Crystal & Space group & System & Theory & Remark & Result \\
\hline
orthorhombic S$_{2}$TeY$_{2}$ & Immm, orthorhombic & - & r²SCAN & - & volume 30.3 Å³ per atom \\
In2TeSe & R-3m & (11-20) surface, 8.5 Å film & WC & doubtful: it includes the strain energy of another functional's geometry & surface energy 0.36 J/m² \\
monoclinic CaF$_{8}$Zn$_{3}$ & Cm, monoclinic & neutral F vacancy (V$_{F}$) (site 4 of 8), relative to the pure elements, supercell of 36 atoms & GGA-PBEsol & - & formation energy 5.25 eV \\
orthorhombic caesium tetrachloroaluminate (100) surface & Pnma, orthorhombic & slab thickness = 11.6 Å & GGA-PBEsol & - & electron affinity 1.83 eV \\
triclinic Al$_{11}$LaRh & P$\bar{1}$, triclinic & neutral Al vacancy (V$_{Al}$) (next to 10 Al), cell size N$_{atoms}$ = 26 & r²SCAN & - & density of states within about 0.4 eV of the Fermi level 0.372 states/eV per atom \\
orthorhombic lanthanum copper oxide & Cmce, orthorhombic & Bi-for-Cu substitution (Bi$_{Cu}$), on 1 of 4 sublattice sites & GGA-PBEsol & - & substitution energy 1.69 eV \\
rhombohedral AuNiPt$_{3}$Sc & R3m, rhombohedral & - & MACE-MPA-0 (machine-learned potential) & - & bulk modulus 165 GPa \\
orthorhombic ordered Hf$_{0.5}$Ti$_{0.5}$VO$_{4}$ (100) surface & Cmmm, orthorhombic & slab thickness = 9.7 Å & HSE & doubtful: it includes the strain energy of another functional's geometry & surface energy 0.87 J/m² \\
tetragonal NiO$_{4}$Ta (110) surface & I4$_{1}$md, tetragonal & slab thickness = 11.6 Å & SOGGA & - & magnetic moment 0.17 μB per atom \\
triclinic Mo$_{3}$Se$_{3}$Te$_{5}$Ti & P1, triclinic & - & rVV10 & doubtful: it relaxed to a cell whose proportions differ from the given one's by over 8% & density of states within about 0.4 eV of the Fermi level 0.495 states/eV per atom \\
Hg$_{2}$La & - & (11$\bar{2}$0) slab, film thickness ~8 Å & r²SCAN & - & density of states within about 0.2 eV of the Fermi level 0.909 states/eV per atom \\
monoclinic PdPtSi & Cm, monoclinic & neutral Pt vacancy (V$_{Pt}$) (4-fold site), cell size N$_{atoms}$ = 27 & GGA-PBEsol & - & mean outward shift of the defect site's first shell of neighbours -0.067 Å; largest shift of a host atom 0.366 Å \\
ScHf3Zn8 & P3m1 & - & r²SCAN & - & lattice constant a 5.186 Å; lattice constant c 8.331 Å \\
Sr2Ir3AgSn4 & P-4m2 & neutral Ag-on-Sn antisite (site 1 of 3), 30-atom cell, from the pure elements & PET-OMAD-S (machine-learned potential) & - & formation energy 1.64 eV \\
monoclinic GaO$_{2}$Tl & C2/m, monoclinic & Si-for-Ga substitution (Si$_{Ga}$), on 1 of 6 sublattice sites & r²SCAN & - & lattice constant a 10.36 Å; lattice constant b 3.315 Å; lattice constant c 8.524 Å; mean distance from the doped site to its 5 nearest neighbours 1.748 Å; change in volume per atom -5.760 % \\
Sc5As4Se & Immm & neutral Sc vacancy (site 2 of 3), 30-atom cell & LDA & - & density of states within about 0.4 eV of the Fermi level 0.199 states/eV per atom \\